Computed values

With r2SCAN, we obtain for Pd₂Sc₇Te₂ in Imm2 a Sc 3d projected DOS at the Fermi level (states/eV per Sc atom) of 1.07, a Pd 4d projected DOS at the Fermi level (states/eV per Pd atom) of 0.11, a Te 5s projected DOS at the Fermi level (states/eV per Te atom) of 0.007 and a Te 5p projected DOS at the Fermi level (states/eV per Te atom) of 0.037.
Calculations on ZnCrMg₁₄ in Amm2 with r2SCAN yield a Cr 3d projected DOS at the Fermi level (states/eV per Cr atom) of 0.33 and a Zn 3d projected DOS at the Fermi level (states/eV per Zn atom) of 0.004.